{"compound": "tetragonal Ni2Pd4Te", "space_group": "P4/mmm, #123", "method": "PBEsol", "bulk modulus [GPa]": 160}
{"compound": "orthorhombic AgBI4", "space_group": "Cmcm, #63", "method": "r²SCAN", "bulk modulus [GPa]": 17}